First-principles data

Task: estimate the GGA-PBE result for BiCa2NbO6 in P4/mmm, tetragonal.
Answer: cell volume per atom 15 A^3/atom

Q: What does WC give for L10 NiCu in P4/mmm?
A: The cell volume per atom is 11 A^3/atom.